Calculated properties

GFN1-xTB (tight binding) predicts that Cl replacing S in Mo2SSe3 (#156) (substituted fraction x = 1/4) (remark: doubtful: it relaxed to a cell whose proportions differ from the given one's by over 8%) has a computed largest energy gap near the Fermi level of 0.506 eV and a computed occupied-unoccupied gap of 0.000 eV.
DFT-LDA predicts that Ag4WO4 (#139) has an elastic stiffness constant C11 of 195.7 GPa, an elastic stiffness constant C12 of 169.8 GPa, an elastic stiffness constant C13 of 91.72 GPa, an elastic stiffness constant C33 of 155.3 GPa and an elastic stiffness constant C44 of -1.66 GPa.